First-principles data

Sr2Pd2Pt (Immm), (112) slab | r²SCAN | work function 3.08 eV